First-principles data

Within transition-state theory on RPBE with PBEsol's prefactor, a single Ir adatom on the Pd(111) surface (remark: the same calculation in r2SCAN+rVV10 missed its lab check on barriers; the slab's magnetism may be an artefact; only a scale, as the barrier is under 3 kT) is found to have a jump rate per path along the easiest diffusion direction at 250 °C of 2e+11 s⁻¹ and a jump rate per path along the easiest diffusion direction at 400 °C of 3.4e+11 s⁻¹.
a single W adatom on the Cu(111) surface whose outermost layer is one-quarter Al was studied in transition-state theory on RPBE with r2SCAN+rVV10's prefactor (remark: not checked against measurements; functionals disagree on its spin; the added element's arrangement is assumed; only a scale, as the barrier is under 3 kT), where its jump rate per path along the easiest diffusion direction at 250 °C equals 9.8e+10 s⁻¹ and its jump rate per path along the easiest diffusion direction at 400 °C equals 1.7e+11 s⁻¹.
one cobalt adatom on a 1×1 commensurate niobium overlayer two atomic layers thick on Ta(110) was studied in transition-state theory on RPBE with r2SCAN+rVV10's prefactor (remark: not checked against measurements; functionals disagree on its spin; the added element's arrangement is assumed), where its jump rate per path along the easiest diffusion direction at 25 °C equals 750000 s⁻¹, its jump rate per path along the easiest diffusion direction at 100 °C equals 1.4e+07 s⁻¹, its jump rate per path along the easiest diffusion direction at 250 °C equals 4.1e+08 s⁻¹ and its jump rate per path along the easiest diffusion direction at 400 °C equals 2.7e+09 s⁻¹.
Within transition-state theory on PBEsol with r2SCAN+rVV10's prefactor, one Sb atom adsorbed on clean p(2×2)-reconstructed Si(100) with asymmetric dimers (remark: the same calculation in r2SCAN+rVV10 missed its lab check on barriers; the search for paths was incomplete; the adatom is metastable, as it's lower once it enters or rearranges the surface) is found to have a jump rate per path along the easiest diffusion direction at 25 °C of 8800 s⁻¹, a jump rate per path along the easiest diffusion direction at 100 °C of 410000 s⁻¹, a jump rate per path along the easiest diffusion direction at 250 °C of 3.3e+07 s⁻¹ and a jump rate per path along the easiest diffusion direction at 400 °C of 3.7e+08 s⁻¹.
Within transition-state theory on PBEsol with r2SCAN+rVV10's prefactor, a single Co adatom on the Al(111) surface whose outermost layer is one-quarter In (remark: not checked against measurements; the adatom is metastable, as it's lower once it enters or rearranges the surface; functionals disagree on its spin; the added element's arrangement is assumed) is found to have a jump rate per path along the easiest diffusion direction at 25 °C of 0.73 s⁻¹, a jump rate per path along the easiest diffusion direction at 100 °C of 260 s⁻¹, a jump rate per path along the easiest diffusion direction at 250 °C of 210000 s⁻¹ and a jump rate per path along the easiest diffusion direction at 400 °C of 8.5e+06 s⁻¹.
Within transition-state theory on PBEsol, a single H adatom on the Ru(10-10) surface (remark: the same calculation in r2SCAN+rVV10 missed its lab check on barriers; only a scale, as the barrier is under 3 kT) is found to have a jump rate per path along the easiest diffusion direction at 250 °C of 7.5e+11 s⁻¹ and a jump rate per path along the easiest diffusion direction at 400 °C of 1.4e+12 s⁻¹.
Ni₁ on 3% biaxially strained (tensile) monolayer WS2 was studied in transition-state theory on rev-vdW-DF2 with r2SCAN+rVV10's prefactor (remark: the same calculation in r2SCAN+rVV10 missed its lab check on barriers), where its jump rate per path along the easiest diffusion direction at 25 °C equals 0.13 s⁻¹, its jump rate per path along the easiest diffusion direction at 100 °C equals 70 s⁻¹, its jump rate per path along the easiest diffusion direction at 250 °C equals 90000 s⁻¹ and its jump rate per path along the easiest diffusion direction at 400 °C equals 4.7e+06 s⁻¹.
single-atom Sn on monolayer h-BN was studied in transition-state theory on HSE06//r2SCAN+rVV10 with r2SCAN+rVV10's prefactor (remark: the same calculation in r2SCAN+rVV10 missed its lab check on barriers; only a scale, as the barrier is under 3 kT), where its jump rate per path along the easiest diffusion direction at 400 °C equals 1.7e+11 s⁻¹.